{"compound": "gas-phase dissociative electron attachment e⁻ + SiMe2(OSiMe3)2 → (CH3)2SiOSi(CH3)2OSi(CH3)3⁻ (rearranged) + CH3", "system": "parent molecule: octamethyltrisiloxane", "method": "PBE0-D3(BJ)//ωB97X-D3(BJ)", "remark": "not checked against measurements", "0 K thermochemical threshold energy [eV]": 2.84}
{"compound": "hydrogenated amorphous silicon carbonitride (SiCN:H) with 39% H (modelled as Si36N22C28H54)", "system": "reaction Si-C + H2 → Si-H + H-C of one molecule with one Si-C bond, at one 1.92 Å bond picked for a low transition state, with the attacked Si bonded to 2 N and 2 C, and the leaving C to 1 H and 3 Si at angles of 93°, 102° and 146° to the bond, with the molecule beside it, before it reacts", "method": "r2SCAN+rVV10", "remark": "the glass is a bond-switching model", "net charge on the attacked Si by Bader partitioning [e]": 2.87, "Bader effective charge of the departing C atom [e]": -2.12, "q_Bader(attacking H of the molecule) [e]": -0.01, "Bader charge q(H) of the transferred atom [e]": 0.01}
{"compound": "non-crystalline In-Ga oxide of metal composition In:Ga = 2:1", "system": "H atom (neighbours Ga at 1.72 Å (which has 4 O), In at 2.01 Å (4 O); nearest O at 2.48 and 2.56 Å) at an O vacancy holding one H (charge +1; as H on metal; the missing O was bonded to 1 In and 2 Ga; nearest metals Ga at 2.1 Å, Ga at 2.5 Å, In at 3.1 Å, Ga at 3.2 Å and Ga at 3.6 Å)", "method": "LAK on r2SCAN geometries", "remark": "such values missed their lab check, which had only other elements; a learned potential made the glass", "quadrupolar coupling C_Q(²H) [MHz]": 0.060, "quadrupolar asymmetry parameter ηQ": 0.17}
{"compound": "reaction TaCp(CO)4(g) + 3 AlH3(N(CH3)3)(g) → Al3Ta(s) + CpH(g) + 3 N(CH3)3(g) + 4 CO(g) + 4 H2(g)", "method": "ωB97M(2) with measured sublimation enthalpies and rev-vdW-DF2's formation energy of the solid", "remark": "the same calculation in ωB97M-V missed its lab check", "reaction enthalpy at 298 K [eV]": 2.26}
{"compound": "Ru in place of one Pd atom 4.5 Å below the Pd(111) surface", "method": "BEEF-vdW on rescaled rev-vdW-DF2 geometries", "remark": "the same calculation in rev-vdW-DF2 missed its lab check on pure metals", "formation energy of substitutional Ru on the Pd site (referenced to the elemental solids) [eV]": 0.60}
{"compound": "appearance of Br⁺ from gaseous SeHBr under electron impact (co-products: SeH + 2 e⁻)", "method": "PBE0-D3(BJ)//ωB97X-D3(BJ)", "remark": "not checked against measurements", "0 K thermochemical threshold energy [eV]": 13.91}
{"compound": "oxygen-deficient Mg-doped rutile TiO2 (1 Ti-site Mg and 1 O vacancy in 8 f.u.)", "system": "most stable configuration found, (101)-oriented film pseudomorphic on SnO2, P1 symmetry", "method": "DD-PBE0 on r2SCAN+rVV10 geometries", "remark": "not checked against measurements; for one orientation of the dopants", "theoretical band gap [eV]": 3.80}
{"compound": "corundum (Al2O3)", "system": "Pt_Al defect, charge state +1, free-carrier scattering neglected, defect concentration 1 × 10²⁰ cm⁻³, directionally averaged", "method": "HSE06 (partly with r2SCAN force constants) + T-matrix and Boltzmann transport", "remark": "the same calculation in r2SCAN missed its lab check on dopants that give free carriers; the defect's scattering is probably a little low", "loss of lattice thermal conductivity (LTC) at room temperature [%]": 34, "increase in inverse thermal conductivity at room temperature [m K/kW]": 14}